Computed values

An inhibitor layer of butylphosphonic acid (bound by BuPO3H2 → PC4H10O3* + ½ H2) on bare Cu(111) (1.48 nm² cell) was studied in optB88-vdW//r2SCAN+rVV10 (remark: r2SCAN+rVV10 missed its lab check on layers' densities and losses), where its ΔE_rxn per added molecule, 0 → 0.7 nm⁻² equals -1.19 eV, its ΔE_rxn per added molecule, 0.7 → 1.3 nm⁻² equals -1.69 eV, its ΔE_rxn per added molecule, 1.3 → 2 nm⁻² equals -2.14 eV, its ΔE_rxn per added molecule, 2 → 2.7 nm⁻² equals -1.85 eV, its ΔE_rxn per added molecule, 2.7 → 3.4 nm⁻² equals -1.75 eV and its ΔE_rxn per added molecule, 3.4 → 4 nm⁻² equals -1.70 eV.
Within r2SCAN+rVV10, an inhibitor layer of pyrrole (bound by pyrrole → C4H4N* + ½ H2) on clean W(110) (cell footprint 1.48 nm²) (remark: this method missed its lab check on layers' densities and losses) is found to have a ΔE_rxn per added molecule, 0 → 0.7 nm⁻² of -2.07 eV, a ΔE_rxn per added molecule, 0.7 → 1.3 nm⁻² of -2.10 eV, a ΔE_rxn per added molecule, 1.3 → 2 nm⁻² of -1.99 eV, a ΔE_rxn per added molecule, 2 → 2.7 nm⁻² of -2.01 eV, a ΔE_rxn per added molecule, 2.7 → 3.4 nm⁻² of -0.55 eV and a ΔE_rxn per added molecule, 3.4 → 4 nm⁻² of -0.62 eV.